DFT results

- hexagonal GdRe2 [P63/mmc]: r2SCAN magnetic moment 2.32 μ_B/atom
- hexagonal AlB3O6 (aluminium metaborate) [P63/mmc]: PBE magnetic moment 0.00 μ_B/atom